DFT results

formula; space group; case; theory; remark; surface energy per unit area [J m-2]
CoPd3Bi8; P2/m, no. 10; (10-2) slab, spin-paired calculation; r2SCAN+rVV10; -; 0.86
Pt3S2; R32, no. 155; (0001) slab; r²SCAN; perhaps lowered by a distortion; 0.18
antiperovskite La3AlN; -; (110) slab; r²SCAN; -; 0.98
PoO2; Fm-3m, no. 225; (110) slab; r2SCAN+rVV10; -; 0.81